First-principles data

DFT (LDA) gives a 2D sheet of V2Te3 a work function of 4.88 eV.
DFT-r2SCAN predicts that the (101) surface of Sc3CuAl2 (P4/mmm) (15.3 Å film) has a work function of 3.69 eV.